Simulation summary

Q: What does HSE06 give for KCaBr$_{3}$ (potassium calcium bromide) (Cmcm)?
A: The longest distance from Ca to its first shell of neighbours is 2.927 Å.